Simulation summary

Calculations on NaAg4Br5 [I4/mmm] with GFN1-xTB (tight binding) (remark: without LO-TO splitting) yield an ω_max(Γ) of 170 1/cm.

With DFT (PBEsol), we obtain for Zr6PtZn [Pm-3] (remark: without LO-TO splitting) an ω_max(Γ) of 233 1/cm.